| formula | symmetry | system | method | ionization potential [eV] |
|---|---|---|---|---|
| CaGa2As2O7 | R32 | (0001) surface, ending in half a plane of Ca over 3 O, from the bulk band edges | HSE06 | 5.54 |